Simulation summary

compound, space group, case, method, remark, result
AlCu, "R-3m, No. 166", -, PW91, -, density of states within about 0.2 eV of the Fermi energy 0.326 states/eV per atom; average Fermi velocity 9.640 10⁵ m/s
LaRu2Ge2, I4/mmm, -, r²SCAN, -, density of states within about 0.2 eV of the Fermi energy 0.433 states/eV per atom
C15 HfNi2, Fd-3m, -, PBEsol, -, density of states within about 0.2 eV of the Fermi energy 0.647 states/eV per atom
SnTaS2Se2, "P3m1, No. 156", -, optB88-vdW, -, density of states within about 0.2 eV of the Fermi energy 0.528 states/eV per atom
rock-salt ZrN, Fm-3m, -, optB88-vdW, -, density of states within about 0.2 eV of the Fermi energy 0.339 states/eV per atom; average Fermi velocity 10.11 10⁵ m/s
CuC2N2S2, "P-1, No. 2", +2% biaxial strain in the (010) plane, r2SCAN+D4, -, density of states within about 0.2 eV of the Fermi energy 0.227 states/eV per atom
rock-salt VN, "Fm-3m, No. 225", -, vdW-DF, -, density of states within about 0.2 eV of the Fermi energy 0.848 states/eV per atom; average Fermi velocity 4.351 10⁵ m/s
WGeSi, "I4mm, No. 107", -1% biaxial strain in the (001) plane, TPSS, -, density of states within about 0.2 eV of the Fermi energy 0.150 states/eV per atom
LaAl2Ge2, P-3m1, +0.75% biaxial strain in the (0001) plane, PBEsol, -, density of states within about 0.2 eV of the Fermi energy 0.361 states/eV per atom; energy difference ΔE with respect to the unstrained lattice 0.950 meV atom⁻¹; average in-plane stress (tensile positive) 0.819 GPa
CGeSi4, "Imm2, No. 44", +1.5% uniaxial strain along [100], PBEsol, -, "density of states within about 0.2 eV of the Fermi energy 0.085 states/eV per atom; energy difference ΔE with respect to the unstrained lattice 1.718 meV atom⁻¹; uniaxial stress (+ tensile, − compressive) 2.241 GPa"
CoNi3Si4, "R3, No. 146", +4.5% shear strain between [0001] and [11-20], LDA, -, density of states within about 0.2 eV of the Fermi energy 0.272 states/eV per atom; energy difference ΔE with respect to the unstrained lattice 5.614 meV atom⁻¹; tangential stress 3.608 GPa
BaGa2H2, "P-3m1, No. 164", -, r²SCAN, -, density of states within about 0.2 eV of the Fermi energy 0.042 states/eV per atom
MnP-type NiSi, Pnma, +2.4% biaxial strain in the (100) plane, PBEsol, -, density of states within about 0.2 eV of the Fermi energy 0.309 states/eV per atom
Ti2CSi, "Pmm2, No. 25", "+2.4% biaxial strain in the (001) plane, other dimensions held", PBEsol, -, density of states within about 0.2 eV of the Fermi energy 0.613 states/eV per atom; average Fermi velocity 2.268 10⁵ m/s; energy difference ΔE with respect to the unstrained lattice 15.19 meV atom⁻¹; average in-plane stress (tensile positive) 8.239 GPa
CrTaN2, Cm, -, AM05, not the ground state, density of states within about 0.2 eV of the Fermi energy 0.650 states/eV per atom; average Fermi velocity 3.120 10⁵ m/s; spin polarization near EF 39.03 %; maximum spin magnetic moment on a single atom 1.788 Bohr magnetons
TiNiGeSi, "Pmn21, No. 31", -, LAK, -, density of states within about 0.2 eV of the Fermi energy 0.284 states/eV per atom